First-principles data

compound & space group & system & functional & remark & result & experiment \\
\hline
RbCuSe & Pnma, no. 62 & - & r²SCAN+rVV10 & - & mean atomic volume 29 Å3/atom & - \\
BiCuSe2 & P3m1 & - & r²SCAN+rVV10 & - & calculated density 7.44 g/cm3; energy relative to competing phases 106 meV per atom; E_coh 3.25 eV/atom; N(E_F) 0.23 per eV per atom & - \\
W2ReGa & P4/nmm, no. 129 & - & r²SCAN & - & ΔE_f -0.1 eV/atom & - \\
AgMo3O10 & P-4m2 & - & r²SCAN+U & - & net magnetic moment μ 0.0 μ_B/atom & - \\
L12 Ni3Pt & Pm-3m, no. 221 & (221) surface plane & r²SCAN & - & surface energy per unit area 2.1 J/m^2 & - \\
Li2HgSiSe4 & P2_1, no. 4 & - & derived from HSE06, and from the study of doping limits (r²SCAN+rVV10, against HSE06's band edges) & - & width of the Fermi-level window between the doping limits 0.80 eV & - \\
CuZn2GaTe4 & P222_1, no. 17 & - & r²SCAN & - & net magnetic moment μ 0.0 μ_B/atom & - \\
KZnBe3AsTe3 & P3m1, no. 156 & (0001) surface plane & r²SCAN & may be polar & surface energy per unit area 0.5 J/m^2 & - \\
Ca6NiCu5As6 & P-62m, no. 189 & - & HSE06 & - & calculated density 4.93 g/cm3 & - \\
PdSnTe & P2_13, no. 198 & - & r²SCAN & - & mean atomic volume 24 Å3/atom & - \\
ZnAl2S4 & Fd-3m, no. 227 & (100) surface plane & r²SCAN & may be polar & surface energy per unit area 0.9 J/m^2 & - \\
Li2Pd2Be & I4/mmm, no. 139 & (001) surface plane & r²SCAN & - & r²SCAN adsorption energy of H -0.54 eV; r²SCAN adsorption energy of CO -0.65 eV; r2SCAN adsorption energy of H relative to that of CO 0.11 eV & - \\
PbF3 & P2_1/m, no. 11 & - & HSE06+D3 & - & ΔE_f -2.1 eV/atom & - \\
CaNi4B & P6/mmm, no. 191 & (11-20) surface plane, nonmagnetic calculation & r²SCAN & - & electron work function 3.9 eV & - \\
VF4 & P2_1/c, no. 14 & - & r²SCAN+U+rVV10 & - & calculated density 3.49 g/cm3; energy relative to competing phases -37 meV per atom & density 3.15 g/cm³ (293 K, pyknometry) \\
Ag2Al2TeSe3 & C2 & - & r²SCAN+rVV10 & - & bulk modulus K 57 GPa & - \\
ThSiN & R-3m, no. 166 & - & r²SCAN & - & calculated VBM–CBM gap 0.1 eV & - \\
HfMo2O6 & P21/c & (010) surface & r²SCAN & - & electron work function 4.7 eV & - \\
K47Mg8Hg2I63 & Pmm2, no. 25 & - & r²SCAN+rVV10 & - & calculated density 3.24 g/cm3; energy relative to competing phases 46 meV per atom; E_coh 2.78 eV/atom & - \\
Zn2Al4Cr3Te12 & C2/m, no. 12 & share: 10 & HSE06 with 10% exact exchange & - & band gap calculated using HSE06 with 10% Hartree–Fock exchange 0.00 eV & - \\
K2Ge2O5 & P2_1/c, no. 14 & - & HSE06 & - & net magnetic moment μ 0.0 μ_B/atom & - \\
FeTaO4 & I4_1md, no. 109 & - & r²SCAN+U & - & bulk modulus K 222 GPa & - \\
HfSnO3 & R-3, no. 148 & - & G0W0 from r²SCAN & - & calculated difference between the direct and fundamental G0W0 band gaps without excitonic effects 1.15 eV & - \\
CsNdTeSe & R3m & - & r²SCAN & - & mean atomic volume 38 Å3/atom & - \\